Computed values

compound & system & functional & remark & C_Q(⁶⁷Zn) [MHz] \\
\hline
amorphous InGaZnO4 & Zn atom (bonded to 4 O; 3.48 Å from the defect) at interstitial H (charge -1; as H on metal; nearest metals Zn at 1.7 Å, Zn at 1.8 Å, Ga at 3.0 Å, Ga at 3.0 Å and Zn at 3.2 Å) & LAK on r²SCAN geometries & such values missed their lab check; a learned potential made the glass; usually not the lowest form at this charge & -19.2 \\